aluminum nitride (AlN), substitutional oxygen impurity at the nitrogen site complexed with a substitutional zirconium impurity at the aluminum site, charge 0, spin 1, about Cs symmetry, nucleus: Al with 4 N at 1.85 to 1.90 Å, 3.33 Å from the atom with the most spin; r2SCAN on HSE06 geometries (remark: the ground state is unsure; the isotropic part lacks core polarization); ²⁷Al isotropic hyperfine coupling constant 5.47 MHz; b(²⁷Al) = (A_∥ − A_iso)/2 0.36 MHz
alpha-Al2O3 in R-3c, substitutional carbon impurity at the oxygen site complexed with a substitutional lanthanum impurity at the aluminum site, charge -1, spin 1/2, about C1 symmetry, nucleus: Al with 5 O at 1.84 to 2.07 Å and 1 C at 1.91 Å, 1.91 Å from the atom with the most spin; DD-PBE0 on HSE06 geometries (remark: the isotropic part lacks core polarization); ²⁷Al isotropic hyperfine coupling constant -41.1 MHz; b(²⁷Al) = (A_∥ − A_iso)/2 2.48 MHz